Computed values

We ran DFT-PBE on ScGa3O6 (space group R3) and found that its CBM effective mass is 0.31 m0.

We ran DFT-PBE on RbPb2PBr2 (space group P-6m2) (remark: doubtful: the gap is so narrow that the bands may be inverted) and found that its CBM effective mass is 0.17 m0.

We ran GFN1-xTB (tight binding) on ZrSi5C6 (space group P3m1) and found that its CBM effective mass is 2.33 m0.

When CdZnSSe (space group P3m1) is calculated with DFT-r2SCAN, the CBM effective mass is 0.14 m0.

We ran DFT-PBEsol on Sc3In2N5 (space group R-3m) (+3% biaxial strain in the (0001) plane) and found that its CBM effective mass is 0.66 m0.

We ran DFT-r2SCAN on Ba3Ti2SnO9 (space group Cmmm) (-3% biaxial strain in the (001) plane, other dimensions held) and found that its CBM effective mass is 1.85 m0.

When MgLi2SiS4 (space group Pmn2_1) is calculated with r2SCAN+D4, the CBM effective mass is 0.60 m0.

When ZrNCl (space group R-3m) is calculated with rev-vdW-DF2, the CBM effective mass is 0.86 m0.

We ran r2SCAN+rVV10 on PZT 50/50 (space group P4/mmm) (under an applied pressure of 7.5 GPa) and found that its CBM effective mass is 0.77 m0.

When Pb2HfSnO6 (space group R3m) is calculated with DFT-PBE, the CBM effective mass is 0.36 m0.

When lutetium tantalate (space group P-4m2) is calculated with DFT-PBE (remark: doubtful), the CBM effective mass is 0.67 m0.

We ran DFT-PBEsol on magnesium cadmium zinc sulfide (MgCdZn2S4) (space group P3m1) and found that its CBM effective mass is 0.17 m0.

When cesium silver antimony chloride double perovskite (space group Fm-3m) ((110) biaxial strain, ε = -1%) is calculated with DFT-r2SCAN (remark: doubtful), the CBM effective mass is 0.36 m0.

When Cd5MgS3Se3 (space group P3m1) is calculated with DFT-r2SCAN, the CBM effective mass is 0.14 m0.

When tantalum pentoxide (space group Pmmn) is calculated with DFT-PBEsol, the CBM effective mass is 0.41 m0.

When Al3AsSb2 (space group I-4m2) is calculated with optB88-vdW, the CBM effective mass is 0.12 m0.

When cadmium tin magnesium oxide (CdSn2MgO4) (space group Imm2) is calculated with DFT (LDA), the CBM effective mass is 2.04 m0.

We ran DFT-PBE on rubidium copper selenide (Rb5CuSe3) (space group P-62m) ((11-20) biaxial strain, ε = +3%) (remark: doubtful: the gap is so narrow that the bands may be inverted) and found that its CBM effective mass is 0.21 m0.

When smithsonite (zinc carbonate) (space group R-3c) (under an applied pressure of 10 GPa) is calculated with DFT-PBE, the CBM effective mass is 0.71 m0.

When zinc metasilicate (space group Cm) is calculated with DFT-PBE, the CBM effective mass is 0.32 m0.

When gallium aluminum oxide (GaAlO3) (space group R3c) is calculated with rev-vdW-DF2, the CBM effective mass is 0.32 m0.

We ran DFT-PBE on indium aluminum phosphide (In2AlP3) (space group I-4m2) and found that its CBM effective mass is 0.10 m0.

When a sheet of W2MoS6 (+1.2% uniaxial strain along a shortest lattice vector) is calculated with DFT-PBEsol, the CBM effective mass is 0.37 m0.

When GeSiO4 (space group C222_1) is calculated with DFT-PBEsol, the CBM effective mass is 0.52 m0.

When tungsten molybdenum oxide (W3MoO12) (space group Cm) (+1.2% strain applied along the [100] axis) is calculated with DFT-r2SCAN (remark: doubtful), the CBM effective mass is 0.45 m0.

We ran DFT-PBEsol on LaSb2FeO6 (space group R3) (remark: doubtful) and found that its CBM effective mass is 6.67 m0.

We ran DFT (LDA) on SnSi7C8 (space group Cm) (-1.5% strain applied along the [001] axis) and found that its CBM effective mass is 0.35 m0.

When Sn2S3Se (space group Pm) ((100) biaxial strain, ε = +2%) is calculated with PBE+D3 (remark: doubtful), the CBM effective mass is 0.34 m0.

When scandium indium gallium oxide (Sc2InGaO6) (space group R3) (under +1.5% shear between [0001] and [11-20]) is calculated with DFT (LDA), the CBM effective mass is 0.48 m0.

When anhydrite (CaSO4) (space group Cmcm) (-0.5% biaxial strain in the (100) plane) is calculated with r2SCAN+rVV10, the CBM effective mass is 0.52 m0.

When silver cadmium aluminum telluride (AgCd2AlTe4) (space group Amm2) is calculated with DFT-PBEsol (remark: doubtful: the gap is so narrow that the bands may be inverted), the CBM effective mass is 0.06 m0.

When lead cadmium selenide (PbCdSe2) (space group Cm) is calculated with MS2, the CBM effective mass is 0.21 m0.